DFT results

Ca2Ir2Ga (space group Immm), (1 0 0) surface, 8.0-Å-thick slab; PET-OMAD-S (machine-learned potential); surface formation energy: 1.2 J/m²
Pd7SnGe2 (space group I4/mmm), (1 0 0) surface, 4.0-Å-thick slab; PET-MAD-S 1.6 (machine-learned potential); surface formation energy: 1.4 J/m²
In3Al2As4Sb (space group Imm2), (010) surface, 6.4 Å film; PET-OMAD-S (machine-learned potential); surface formation energy: 0.6 J/m²
LiInSe2 (space group R-3m), (10-10) surface, 11.2-Å-thick slab; HSE06 (remark: doubtful: it includes the strain energy of another functional's geometry); surface formation energy: 0.8 J/m²
WMoAl2 (space group P4mm), (1 1 0) surface, 11.4-Å-thick slab; r2SCAN+rVV10 (remark: doubtful: it includes the strain energy of another functional's geometry); surface formation energy: 2.3 J/m²
BaSrMgIn (space group F-43m), (1 1 0) surface, 8.8-Å-thick slab; vdW-DF (remark: doubtful: it includes the strain energy of another functional's geometry); surface formation energy: 0.6 J/m²
L10 PdCd, (1 1 0) surface, 6.4-Å-thick slab; mBEEF (remark: doubtful: it includes the strain energy of another functional's geometry); surface formation energy: 1.0 J/m²
Pd2Al (space group Pnma), (1 0 0) surface, 5.4-Å-thick slab; HISS+SOC (remark: doubtful: it includes the strain energy of another functional's geometry); surface formation energy: 1.7 J/m²
Ta2Co2Al (space group P4/mbm), (100) surface, 13.6 Å film; SevenNet-0 (machine-learned potential); surface formation energy: 2.1 J/m²
BaY3Ru (space group Pmma), (0 0 1) surface, 19.9-Å-thick slab; PET-MAD-S 1.6 (machine-learned potential); surface formation energy: 0.6 J/m²
YbAuSb (space group P6_3mc), (10-10) surface, 12.1-Å-thick slab; SevenNet-l3i5 (machine-learned potential); surface formation energy: 0.6 J/m²
Sc4SnC2Se (space group P-6m2), (11-20) surface, 8.5 Å film; PET-MAD-S 1.6 (machine-learned potential); surface formation energy: 1.6 J/m²
Pd7In (space group I4/mmm), (1 0 0) surface, 3.9-Å-thick slab; MACE-MPA-0 (machine-learned potential); surface formation energy: 1.4 J/m²
beta-WB, (1 0 0) surface, 7.9-Å-thick slab; r²SCAN; surface formation energy: 3.8 J/m²
SrIr2CuGa4 (space group R-3m), (11-20) surface, 8.5-Å-thick slab; HSE06 (remark: doubtful: it includes the strain energy of another functional's geometry); surface formation energy: 1.0 J/m²
Ti2ZrMoC4 (space group R3m), (11-20) surface, 7.8-Å-thick slab; PET-OMAD-S (machine-learned potential); surface formation energy: 3.3 J/m²
CsKPt2O4 (space group Amm2), (0 1 0) surface, 5.1-Å-thick slab; MACE-MPA-0 (machine-learned potential); surface formation energy: 0.1 J/m²
BaCaPb (space group P4/nmm), (1 0 1) surface, 17.8-Å-thick slab; rev-vdW-DF2; surface formation energy: 0.8 J/m²
Ag2CdSiSSe3 (space group Cm), (0 1 0) surface, 12.2-Å-thick slab; r²SCAN; surface formation energy: 0.4 J/m²
RuRh4Pt4 (space group I4/mmm), (1 0 0) surface, 4.1-Å-thick slab; r²SCAN; surface formation energy: 2.4 J/m²
K2Li3Br5 (space group C2/m), (0 1 0) surface, 8.4-Å-thick slab; HSE06; surface formation energy: 0.2 J/m²
Ca3PdIn3Ge2 (space group P-62m), (10-10) surface, 6.3-Å-thick slab; HSE06 (remark: doubtful: it includes the strain energy of another functional's geometry); surface formation energy: 1.0 J/m²
TiSnS3Se (space group Imm2), (110) surface, 10.1 Å film; r2SCAN+SOC (remark: doubtful: it includes the strain energy of another functional's geometry); surface formation energy: 0.4 J/m²
Zr4NiBi2 (space group I4/mcm), (101) surface, 6.9 Å film; r²SCAN; surface formation energy: 1.4 J/m²
CeSn (space group P63/mmc), (10-10) surface, 3.8 Å film; HSE06 (remark: doubtful: it includes the strain energy of another functional's geometry); surface formation energy: 0.7 J/m²
Rh8Ni (space group I4/mmm), (0 0 1) surface, 3.8-Å-thick slab; PBEsol; surface formation energy: 2.8 J/m²
ScNi5Al4 (space group P4/mmm), (110) surface, 4.1 Å film; LDA (VWN) (remark: doubtful: it includes the strain energy of another functional's geometry); surface formation energy: 1.8 J/m²
CdO (space group P6_3/m), (10-10) surface, 19.7-Å-thick slab; MACE-MPA-0 (machine-learned potential); surface formation energy: 0.7 J/m² [experiment: CdO (Fm-3m): mean surface energy 0.5 J/m² (rough surface enthalpy from heat of dissolution of powder, heat of solution calorimetry)]
Sc2Zr2O7 (space group C2/m), (010) surface, 4.4 Å film; LDA (remark: doubtful: it includes the strain energy of another functional's geometry); surface formation energy: 1.3 J/m²
In2Te (space group C2/m), (0 0 1) surface, 12.4-Å-thick slab; optPBE-vdW (remark: doubtful: it includes the strain energy of another functional's geometry); surface formation energy: 0.1 J/m²
CdHg4S2Se3 (space group Imm2), (0 1 0) surface, 8.5-Å-thick slab; HSE06 (remark: doubtful: it includes the strain energy of another functional's geometry); surface formation energy: 0.2 J/m²
Y2Pd2In (space group P4/mbm), (100) surface, 3.8 Å film; PET-OMAD-S (machine-learned potential); surface formation energy: 1.3 J/m²